1. Ge₂STe₃ (space group Cm, monoclinic): rVV10 formation energy 0.0 eV/atom
2. Na₂PtI₆ (space group R3̄, rhombohedral): r2SCAN meta-GGA (remark: doubtful: it includes the strain energy of another functional's geometry) formation energy -0.9 eV/atom
3. HgZn₄S₅ (space group I4̄m2, tetragonal): AM05 formation energy -0.6 eV/atom
4. CoVO₃ (space group Cmcm, orthorhombic): HSE06 hybrid DFT formation energy -2.2 eV/atom